fcc Cu bicrystal with substitutional Zn at its Σ5 (310)[001] symmetric tilt boundary, coverage of 1 Zn per 0.20 nm² of grain boundary, strained in tension perpendicular to the boundary at 0 K without Poisson contraction, 40-site bicrystal supercell with a smallest lateral dimension of 3.6 Å and boundaries separated by 12 Å
functional: RPBE
remark: not checked against measurements; too small to tell from the scatter between runs
change in ideal tensile strength relative to the clean grain boundary: 1.1 %